r2SCAN molecular dynamics run on monoclinic HfO2(-111), initially bare, with O replaced by 2 Cl at 5.3 per nm², recoil ejection of HfCl2 from the surface, whole HfCl2 group kicked away from the surface along its normal, ligands shared with neighbours included, 4 Hf-O and 2 Cl-Hf surface bonds, Hf 5.73 Å below the topmost atom, 1.31 nm² slab cell at 0 K (remark: not checked against measurements; may be off, as the trajectory didn't conserve energy well; it probably has to squeeze past another atom; the threshold for a recoil of one of its atoms alone could be quite different) finished: ejection threshold energy, Hf leaving as HfCl2O = 19.1 eV
DFT-r2SCAN run on amorphous In-Ga-Zn-O (In:Ga:Zn = 5:1:6), Zn atom (with a share of the trapped electrons; neighbours O at 1.95, 1.96 and 2.05 Å; nearest metal Ga at 2.65 Å; 1.91 Å from the defect) at an O vacancy holding one H (charge -1; as H on metal; the missing O was bonded to 1 In, 1 Ga and 2 Zn; nearest metals Ga at 1.5 Å, Zn at 1.9 Å, In at 2.0 Å, Zn at 2.7 Å and Zn at 2.8 Å) (remark: not checked against measurements; a learned potential made the glass; it may ionize in a larger cell; metals trap two of the electrons, and in HSE06 such forms are almost never as stable as charge +1; without the cell's charged background, about 0.2 eV higher per unit of positive charge; with the core hole its sign may differ) finished: Zn 1s BE shift (initial state only) vs. mean Zn BE of the defect-free film = 0.85 eV, Zn 1s binding energy shift without final-state effects, relative to the same atom in the absence of the defect = 0.52 eV
DD-RSH-CAM run on zircon-type hafnium orthosilicate, Ba incorporated on the Hf sublattice (remark: this charge state isn't settled) finished: nearest-neighbour distance d_NN of Ba (neighbour: O), charge +2 = 2.43 angstrom, Ba displacement from the ideal lattice site, charge state +2 = 0.42 angstrom, nearest-neighbour distance d_NN of Ba (neighbour: O), charge 0 = 2.37 angstrom, Ba displacement from the ideal lattice site, charge state 0 = 0.07 angstrom, nearest-neighbour distance d_NN of Ba (neighbour: O), charge -1 = 2.38 angstrom, Ba displacement from the ideal lattice site, charge state -1 = 0.06 angstrom
r2SCAN+rVV10 run on β-ZrF4(-111), ligand transfer F* + Zn(C2H5)2 → C2H5* + ZnF(C2H5), which hands C2H5 to a top Zr atom (originally bonded to 6 F), 1.80 nm² cell (remark: not checked against measurements) finished: adsorption energy before reaction (negative if bound) = -0.64 eV, energy of reaction from the isolated reactants to the adsorbed products, without desorption = -0.42 eV, overall reaction energy for the lowest-energy surface structure found, separated reactants to separated products = 1.04 eV
r2SCAN+rVV10 run on a free-standing (100) film of 8 cation layers cut from rock salt (Fm-3m) ZnO, 2×2 cell, with 4 H2O taken up on each face per 36 Å² cell (remark: not checked against measurements; sensitive to the arrangement of H) finished: absolute value of the vacuum-level discontinuity across the film = 0.01 eV, ionisation energy minus that of the adsorbate-free film (taken from the bulk valence band edge, mean of both sides) = 0.52 eV
r2SCAN on HSE06 geometries run on α-quartz silicon dioxide, Re incorporated on the Si sublattice, spin-1 center in the +1 charge state, symmetry close to C2 finished: combined contribution of all oxygen atoms to the net spin magnetisation = 0.64 electrons, combined contribution of all rhenium atoms to the net spin magnetisation = 1.33 electrons, combined contribution of all silicon atoms to the net spin magnetisation = 0.04 electrons
HSE06 ΔSCF on r2SCAN geometries run on amorphous InGaZnO4, nearest metal to an H on metal at interstitial H (charge -1) (remark: not checked against measurements; a learned potential made the glass; some sites include a lasting rearrangement of the glass; most sites probably have a lower form) finished: site-to-site variation (1σ) in the In 3d core-level shift across the 17 sites where the atom in question is In = 0.22 eV, site-to-site variation (1σ) in the Zn 2p core-level shift across the 31 sites where the atom in question is Zn = 0.24 eV
DD-r2SCAN run on 3C-carborundum, Be incorporated on the Si sublattice, M_tot = 2 μ_B at q = 0, M_tot = 1 μ_B at q = -1 (remark: the spin is unsure) finished: (-/0) thermodynamic transition level above the valence band edge = 0.59 eV, (-/0) thermodynamic transition level below the conduction band edge = 2.02 eV; vs observed: SiC (6H, P63mc): defect level above the valence band = 0.6 eV (for Be, acceptor, deep Be centres with adjacent C vacancy); SiC (phase not stated): defect level above the valence band = 0.42 eV (for Be, acceptor, simplified-model analysis, Hall measurements)
r2SCAN+rVV10 run on Pca2_1 Hf0.5Zr0.5O2(111) ferroelectric capacitor with Pt(111) electrodes under short-circuit boundary conditions, 6 cation planes thick, ordered alloy, fcc Pt strained to fit the film, abrupt single-domain model, polarization counted from cubic fluorite, with Si in place of all the outermost cations at its top interface, polarized toward the top interface (remark: not checked against measurements; an electrode reconstructed) finished: mid-film out-of-plane polarization as a fraction of the bulk value = 86 %
r2SCAN molecular dynamics run on GaN(10-10) terminated by one F per surface Ga atom and one H per surface N atom, recoil ejection of GaF from the surface, GaF with 3 Ga-N bonds to the surface given 11.17 eV of translational energy straight out along the normal, its Ga starting 1.60 Å under the highest atom, single run in a 0.99 nm² cell at 0 K finished: E_kin,⊥(GaF) at t = 155.8 fs = 0.81 eV
G0W0@ωB97X-D3(BJ)//ωB97X-D3(BJ) run on gaseous PbMe2, name: dimethyllead (remark: not checked against measurements) finished: ionization energy of occupied level 2, counted from the highest, degenerate levels grouped = 9.3 eV, ionization energy of occupied level 3, counted from the highest, degenerate levels grouped = 13.4 eV, ionization energy of occupied level 4, counted from the highest, degenerate levels grouped = 13.8 eV, ionization energy of occupied level 5, counted from the highest, degenerate levels grouped = 15.3 eV, ionization energy of occupied level 6, counted from the highest, degenerate levels grouped = 21.3 eV, ionization energy of occupied level 7, counted from the highest, degenerate levels grouped = 21.9 eV
HSE06 on r2SCAN geometries run on an extra Rh atom in amorphous SiOₓ with x = 1.5, charge +1, Fermi level at mid-gap, mean over cells' lowest sites (remark: not checked against measurements; the glass is a bond-switching model; the glass settled further in some cells) finished: formation energy with μ_Rh set to the energy of an isolated Rh atom = -2.94 eV
DD-PBE0 on HSE06 geometries run on c-elemental silicon, complex of interstitial Li and substitutional Au, charge 0, spin 1, about C3v symmetry, nucleus: Si with 4 Si at 2.33 to 2.35 Å, 6.11 Å from the atom with the most spin, mean of 3 alike (remark: the ground state is unsure; the isotropic part lacks core polarization) finished: ²⁹Si a_iso = -5.93 MHz, ²⁹Si anisotropic hyperfine parameter b (with A∥ = a + 2b) = -1.64 MHz
rev-vdW-DF2 run on H_Co in FM Co(0001) (site depth 4.0 Å), H against the vacancy wall, formation of the vacancy counted (remark: this method missed its lab check on pure metals) finished: energy to substitute H for Co, with H from ½ H2(g) and Co returned to ferromagnetic Co(s) = 1.84 eV
r2SCAN with HSE06 band edges run on tetragonal lead titanium oxide in P4mm, Pt incorporated on the Pb sublattice (remark: a further charge may be stable) finished: lowest value of q among the stable charge states = 0.00 e
harmonic transition-state theory on rev-vdW-DF2 run on reaction Rh(CH2CHCHCH2)(Cp)* + O* → Rh(CH2CHCCH2)(Cp)* + OH* on Rh(111) precovered with 10.2 O per nm², 1.57 nm² of surface per periodic cell (remark: this method missed its lab check on clean surfaces' barriers; an adsorbate's ring lies on the surface, and has nearly left its metal; the barrier may be too high, as the path starts above the reactants' lowest state; may be too fast, as any rise to the separated fragments isn't counted) finished: log10 of the forward rate constant in site⁻¹ s⁻¹ at 200 °C and unit coverages = -5.4, log10 of the forward rate constant in site⁻¹ s⁻¹ at 300 °C and unit coverages = -2.0, log10 of the forward rate constant in site⁻¹ s⁻¹ at 400 °C and unit coverages = 0.4
r2SCAN+rVV10 run on WCl5 on bare h-La2O3(0001), non-dissociative adsorption, θ = 0.83 nm⁻² finished: surface preparation energy (distortion to the adsorption geometry) = 1.74 eV, distortion energy of the adsorbate, E_dist,ads = 1.31 eV, interaction energy between the deformed adsorbate and the deformed surface = -6.82 eV, nonlocal dispersion component of E_ads = -0.62 eV, ΔE_ZPE on adsorption = 0.02 eV, highest harmonic wavenumber of the adsorbate = 380 cm^-1
r2SCAN-D4//rev-vdW-DF2 run on sublimation 1/2 Os2(C5H4Me)2(CO)4(s) → OsC8H7O2(g), hypothetical molecular crystal isostructural with its ruthenium counterpart, space group P21/c, 2 formula units per primitive cell (remark: the same calculation in rev-vdW-DF2 missed its lab check on differences between like compounds) finished: E_sub (no ZPE or thermal corrections) = 195.6 kJ mol⁻¹, ΔH_sub(298 K) = 190.3 kJ mol⁻¹
r2SCAN molecular dynamics run on Si0.5Ge0.5(100)-(2×1), with one H on each dimer atom, then modified (added O: 1.6 per nm²), recoil ejection of SiHO from the surface, kick along the outward normal to the group SiHO as a whole with ligands that it shared with its neighbours, which has 2 Si-Ge and 1 O-Si bonds to the surface and whose Si lies 1.36 Å below the highest atom, 1.22 nm² cell at 0 K, one trajectory after a recoil of 10.34 eV finished: Δr_max of the slab atoms as the ejected SiHO comes clear = 0.58 angstrom
optB88-vdW//rev-vdW-DF2 run on cyclo[C(CH2CH3)CH2CH2CH2CH]* → cyclo[C(CH2CH3)CH2CH2CHCH]* + H* on Ir(100) (remark: the same calculation in rev-vdW-DF2 missed its lab check) finished: activation barrier relative to the adsorbed reactant = 0.44 eV, transition-state energy referenced to the vapor-phase reactant = -1.35 eV
DFT-r2SCAN run on amorphous In-Ga-Zn oxide (In:Ga:Zn = 1:1:4), O atom (bonded to 4 Zn; to 3 Zn without the defect; 3.91 Å from the defect) at an O vacancy with one H 2.9 Å away (charge -1; as H on metal; the missing O was bonded to 4 Zn; the metals nearest to the vacant site are Zn at 1.1 Å, Zn at 1.6 Å, Zn at 2.2 Å, Zn at 3.2 Å and Zn at 3.3 Å) (remark: not checked against measurements; a learned potential made the glass; metals trap two of the electrons, and in HSE06 such forms are almost never as stable as charge +1; includes a lasting rearrangement of the glass; without the cell's charged background, about 0.2 eV higher per unit of positive charge; with the core hole its sign may differ) finished: O 1s BE shift (initial state only) vs. mean O BE of the defect-free film = -0.20 eV, O 1s binding energy shift without final-state effects, relative to the same atom in the absence of the defect = 0.46 eV
r2SCAN molecular dynamics run on NH2- and NH-bearing amorphous Si3N4 in reconstructed form, with HF added at 3.4 per nm², recoil ejection of SiF(NH2) from the surface, center-of-mass impulse on SiF(NH2) along the outward normal, with its Si atom 2.02 Å below the highest atom and 2 Si-N bonds to the substrate, cell area 1.16 nm², T = 0 K (remark: not checked against measurements; a learned potential made the glass) finished: estimated outward translational kinetic energy of emitted SiF(NH2) far from the surface, given a recoil of 14.58 eV = 0.42 eV, estimated outward translational kinetic energy of emitted SiF(NH2) far from the surface, given a recoil of 15.38 eV = 1.84 eV
r2SCAN+rVV10 run on bare monoclinic-phase ZrO2 (-111) substrate, Cl atom (bonded to 2 Zr of the surface) of reacted SiMe2Cl2 (split into C2H6ClSi (on O and Zr) and Cl (on Zr)), areal coverage of 0.75 per square nanometer (remark: other products may be lower) finished: distance from Cl to the nearest surface Zr atom = 2.64 angstrom, maximum Cl–Zr bond distance to the substrate = 2.96 angstrom, height relative to the topmost heavy atom of the surface before adsorption = 0.9 angstrom
PBEsol on rescaled r2SCAN geometries run on tantalum diboride in P6/mmm, Cl trapped at a vacancy of Ta, Cl neighboring 10 B and 2 Ta, vacancy creation included, reference states: Cl2(g) for added Cl, elemental tantalum for removed Ta (remark: not checked against measurements; the real crystal is probably full of vacancies, unlike this ideal one) finished: solution energy without ZPE correction = 6.71 eV, energy of dissolution (r2SCAN ZPVE included) = 6.75 eV